DFT results

an unsupported 6-cation-layer (100) slab cleaved from ferroelectric o-ZrO2 (Pca21) (dysprosium substituted for zirconium in the outermost cation layer, 2 Dy and 1 oxygen vacancy per 51 Å² (1×2) cell, bare surfaces, polar axis along c) was studied in r²SCAN+rVV10 (remark: this method missed its lab check; the doped film is only metastable; the doped film is only metastable with the dopants in the middle; includes a rearrangement of a face with the dopants in the middle), where its segregation energy from the film's middle (negative if favorable) equals -0.411 eV per Dy.

Within DFT-r2SCAN, an O atom (bonded to 3 In and 1 Ga; 2.71 Å from the defect) at an O vacancy (charge +2; the missing O was bonded to 3 In and 1 Zn; nearest metals In at 2.2 Å, In at 2.4 Å, In at 2.4 Å, Zn at 2.9 Å and Ga at 3.5 Å) in amorphous In-Ga-Zn oxide (In:Ga:Zn = 2:1:1) (remark: such values missed their lab check; a learned potential made the glass; includes a lasting rearrangement of the glass) is found to have a quadrupole coupling C_Q of ¹⁷O of 2.03 MHz and a field-gradient asymmetry η of 0.36.

Within DFT-r2SCAN, V_O defect in the interface region of a-HfO2 on a-Al2O3 (0.9 Å from interface 1 in a-Al2O3, coordinated by 2 Al and 1 Hf) (remark: one site in one model; shallow levels aren't counted; a lower structure may be missing) is found to have a stable charge with the Fermi level at the VBM of amorphous HfO2 of 2 e and a stable charge with the Fermi level at the CBM of amorphous HfO2 of 0.00 e.

Al,Sc-codoped polar orthorhombic (Pca2_1) HfO2 with Al on 3.12% and Sc on 3.12% of the cation sites and compensating vacancies on 1.56% of the O sites (0 GPa, Hf30AlScO63 quasirandom supercell, single configuration) was studied in DFT (LDA), where its mean static permittivity (at fixed strain) equals 20.9, its static permittivity along the long axis a (at fixed strain) equals 18.7, its static permittivity along b (at fixed strain) equals 22.9 and its static permittivity along the polar axis c (at fixed strain) equals 21.1.